DFT results

| formula | space group | case | method | result |
|---|---|---|---|---|
| Sc2AgS | Cmcm | (111) surface | r2SCAN meta-GGA | electron work function 3.38 eV |
| TcRu3 | P63/mmc | - | r2SCAN meta-GGA | average volume per atom 13.6 Å³/atom |
| Ca11Al14O32 | C2 | - | r2SCAN meta-GGA | bulk modulus B_0 98 GPa |
| Be2SeS | P-4m2 | - | r2SCANh | ΔE_f -1.09 eV/atom |